DFT results

According to r2SCAN+rVV10, an unsupported 8-cation-layer HfO2 (112) slab cleaved from the tetragonal P42/nmc phase (indexing cell 3.6 Å × 3.6 Å × 5.2 Å, HF uptake of 1 per 36 Å² per side) (remark: the same calculation in HSE06 missed its lab check; it may have no barrier to the lower form; sensitive to the arrangement of H; only metastable; the k-mesh can miss a band edge) has an ionisation energy from the bulk band edge (mean of both faces) of 8.74 eV.

At the r2SCAN-D4//ωB97X-D3(BJ) level, the gas-phase ion-pair formation e⁻ + SnH2Et2 → SnHEt2⁺ + H⁻ + e⁻ (remark: not checked against measurements) shows a reaction threshold energy from thermochemistry at 0 K of 9.00 eV.

At the r2SCAN+rVV10 level, a surface Ru atom (bonded to 9 Ru, and to W of the adsorbate; 0.1 Å above the adsorbate-free surface's top heavy atom) beside the adsorbed product of the step WCl5 → WCl4* + Cl* on clean Ru(0001) surface (coverage = 0.99/nm2) (remark: the product may have lower forms) shows a shortest Ru-Ru bond distance of 2.63 angstrom, a longest Ru–Ru bond of 2.83 angstrom and a Ru–W bond length to the adsorbate of 2.31 angstrom.

According to B2GP-PLYP-D3(BJ)//ωB97X-D3(BJ), the gas-phase dissociative electron attachment e⁻ + TiCpBr2 → TiCpBr + Br⁻ (remark: not checked against measurements) has a reaction threshold energy from thermochemistry at 0 K of 0.62 eV.

According to RPBE//rev-vdW-DF2, the reaction CH2CH* → CH2* + CH* on Si-terminated ZrSi2(021) (axes c < a < b) has a barrier height from the adsorbed reactant to the transition state of 1.06 eV.

According to LDA on r2SCAN geometries, the (111) CTB in indium monophosphide (space group F-43m) (twinned by rotation, not reflection, both in-plane axes shortened by 2%) (remark: not checked against measurements) has a fault energy per unit area of 5.8 mJ/m².

At the DFT-r2SCAN level, Zr on Ru's site at the antiphase boundary on (112) in RuAl (space group Pm-3m) (with a shift of 1/2[11-1], after sliding sideways from the ideal structure) (remark: not checked against measurements) shows an E_seg at the site nearest the fault plane, negative for binding of -0.817 eV.

At the transition-state theory on optB88-vdW//r2SCAN+rVV10 level, the reaction [C4H9O3P]H* + Hf(NEtMe)4 → [C4H9O3P]Hf(NEtMe)3* + HNEtMe (Hf(NEtMe)4 = tetrakis(ethylmethylamido)hafnium) at a full inhibitor layer of butylphosphonic acid (bound by BuPO3H2 + OH* → PC4H10O3* + H2O; 3.4 per nm²), less one molecule per cell, on amorphous SiO2 film surface with an areal OH density of 4.1/nm² (1.45 nm² supercell, gas pressure 10 Pa) (remark: not checked against measurements; a chelated product may be lower; an upper limit; one patch of a glass that a learned potential made; the slab has a lower form; with estimated vibrations) shows a log10 of the net turnover frequency in s⁻¹ at 150 °C, neglecting competing reactions of 4.1, a log10 of the net turnover frequency in s⁻¹ at 250 °C, neglecting competing reactions of 4.1 and a log10 of the net turnover frequency in s⁻¹ at 350 °C, neglecting competing reactions of 4.0.